Computed values

We ran binary-encounter-Bethe (BEB) theory on G0W0 levels//ωB97X-D3(BJ) on gaseous CH2Cl (name: chloromethyl radical) (remark: not checked against measurements) and found that its total electron-impact ionization cross section at 70 eV is 6.29 Å², its total electron-impact ionization cross section at 100 eV is 6.04 Å², its total electron-impact ionization cross section at 200 eV is 4.68 Å², its total electron-impact ionization cross section at 500 eV is 2.69 Å² and its total electron-impact ionization cross section at 1000 eV is 1.62 Å².
We ran binary-encounter-Bethe (BEB) theory on G0W0 levels//ωB97X-D3(BJ) on gaseous GeCl3(Me-amd) (name: trichloro(N,N'-dimethylacetamidinato)germane) (remark: not checked against measurements) and found that its total electron-impact ionization cross section at 70 eV is 28.7 Å², its total electron-impact ionization cross section at 100 eV is 27.7 Å², its total electron-impact ionization cross section at 200 eV is 21.6 Å², its total electron-impact ionization cross section at 500 eV is 12.5 Å² and its total electron-impact ionization cross section at 1000 eV is 7.50 Å².
When gaseous CuCp(CO) (name: carbonyl(cyclopentadienyl)copper) is calculated with binary-encounter-Bethe (BEB) theory on G0W0 levels//ωB97X-D3(BJ) (remark: not checked against measurements), the total electron-impact ionization cross section at 70 eV is 18.0 Å², the total electron-impact ionization cross section at 100 eV is 18.1 Å², the total electron-impact ionization cross section at 200 eV is 15.4 Å², the total electron-impact ionization cross section at 500 eV is 9.74 Å² and the total electron-impact ionization cross section at 1000 eV is 6.14 Å².
We ran binary-encounter-Bethe (BEB) theory on G0W0 levels//ωB97X-D3(BJ) on gaseous SiF2(SMe) (name: difluoro(methanethiolato)silicon) (remark: not checked against measurements) and found that its total electron-impact ionization cross section at 70 eV is 11.4 Å², its total electron-impact ionization cross section at 100 eV is 11.3 Å², its total electron-impact ionization cross section at 200 eV is 9.22 Å², its total electron-impact ionization cross section at 500 eV is 5.56 Å² and its total electron-impact ionization cross section at 1000 eV is 3.41 Å².
We ran binary-encounter-Bethe (BEB) theory on G0W0 levels//ωB97X-D3(BJ) on gaseous IrF (name: iridium monofluoride) (remark: not checked against measurements) and found that its total electron-impact ionization cross section at 70 eV is 8.29 Å², its total electron-impact ionization cross section at 100 eV is 8.19 Å², its total electron-impact ionization cross section at 200 eV is 6.79 Å², its total electron-impact ionization cross section at 500 eV is 4.17 Å² and its total electron-impact ionization cross section at 1000 eV is 2.57 Å².
When gaseous Pt(O2CH)2 (name: bis(formato)platinum) is calculated with binary-encounter-Bethe (BEB) theory on G0W0 levels//ωB97X-D3(BJ) (remark: not checked against measurements), the total electron-impact ionization cross section at 70 eV is 16.5 Å², the total electron-impact ionization cross section at 100 eV is 16.7 Å², the total electron-impact ionization cross section at 200 eV is 14.1 Å², the total electron-impact ionization cross section at 500 eV is 8.77 Å² and the total electron-impact ionization cross section at 1000 eV is 5.44 Å².
We ran binary-encounter-Bethe (BEB) theory on G0W0 levels//ωB97X-D3(BJ) on gaseous BCl(NMe2)2 (name: chlorobis(dimethylamino)borane) (remark: not checked against measurements) and found that its total electron-impact ionization cross section at 70 eV is 22.3 Å², its total electron-impact ionization cross section at 100 eV is 21.6 Å², its total electron-impact ionization cross section at 200 eV is 17.0 Å², its total electron-impact ionization cross section at 500 eV is 9.90 Å² and its total electron-impact ionization cross section at 1000 eV is 5.98 Å².
When gaseous PCl2(NEtMe) (name: dichloro(ethylmethylamino)phosphine) is calculated with binary-encounter-Bethe (BEB) theory on G0W0 levels//ωB97X-D3(BJ) (remark: not checked against measurements), the total electron-impact ionization cross section at 70 eV is 21.4 Å², the total electron-impact ionization cross section at 100 eV is 20.6 Å², the total electron-impact ionization cross section at 200 eV is 16.0 Å², the total electron-impact ionization cross section at 500 eV is 9.20 Å² and the total electron-impact ionization cross section at 1000 eV is 5.53 Å².
We ran binary-encounter-Bethe (BEB) theory on G0W0 levels//ωB97X-D3(BJ) on gaseous SiMe2F (name: fluorodimethylsilicon) (remark: not checked against measurements) and found that its total electron-impact ionization cross section at 70 eV is 10.4 Å², its total electron-impact ionization cross section at 100 eV is 10.2 Å², its total electron-impact ionization cross section at 200 eV is 8.19 Å², its total electron-impact ionization cross section at 500 eV is 4.86 Å² and its total electron-impact ionization cross section at 1000 eV is 2.96 Å².
When gaseous BCl2(NC4H8) (name: dichloro(pyrrolidino)borane) is calculated with binary-encounter-Bethe (BEB) theory on G0W0 levels//ωB97X-D3(BJ) (remark: not checked against measurements), the total electron-impact ionization cross section at 70 eV is 21.3 Å², the total electron-impact ionization cross section at 100 eV is 20.6 Å², the total electron-impact ionization cross section at 200 eV is 16.2 Å², the total electron-impact ionization cross section at 500 eV is 9.40 Å² and the total electron-impact ionization cross section at 1000 eV is 5.67 Å².
We ran binary-encounter-Bethe (BEB) theory on G0W0 levels//ωB97X-D3(BJ) on gaseous LaCl2(NMe2) (name: dichloro(dimethylamido)lanthanum) (remark: not checked against measurements) and found that its total electron-impact ionization cross section at 70 eV is 21.5 Å², its total electron-impact ionization cross section at 100 eV is 20.5 Å², its total electron-impact ionization cross section at 200 eV is 15.9 Å², its total electron-impact ionization cross section at 500 eV is 9.12 Å² and its total electron-impact ionization cross section at 1000 eV is 5.47 Å².
We ran binary-encounter-Bethe (BEB) theory on G0W0 levels//ωB97X-D3(BJ) on gaseous Zn(OEt) (name: ethoxozinc) (remark: not checked against measurements) and found that its total electron-impact ionization cross section at 70 eV is 10.9 Å², its total electron-impact ionization cross section at 100 eV is 10.9 Å², its total electron-impact ionization cross section at 200 eV is 9.22 Å², its total electron-impact ionization cross section at 500 eV is 5.88 Å² and its total electron-impact ionization cross section at 1000 eV is 3.73 Å².